Computed values

Within r²SCAN, SrBaSi (F-43m) is found to have a formation energy of -0.42 eV/atom.